First-principles data

Within r2SCANh+SOC, NaZnCdGaO$_4$ [I$\bar{4}$] is found to have a formation energy referenced to the I$\bar{4}$2m phases of NaCd$_2$GaO$_4$ and NaZn$_2$GaO$_4$ of -7.222 meV atom⁻¹.